| Crystal | Symmetry | System | Method | net magnetic moment μ [μB/atom] | lab value |
|---|---|---|---|---|---|
| monoclinic Au$_2$O$_3$V | C2/c, #15 | - | r²SCAN | 0.05 | - |
| W3CoB3 | Cmcm | - | GGA-PBE | 0.00 | - |
| NiFe | Pmm2 | - | GGA-PBE | 1.61 | Fe0.5Ni0.5 (alloy, Fm-3m): saturation moment per atom = 1.56 μB (single crystal, 300 K, disordered, volume magnetization) |
| YRu3SnSi | P-6m2 | +3.6% biaxial strain in the (0001) plane, other dimensions held | GGA-PBE | 0.12 | - |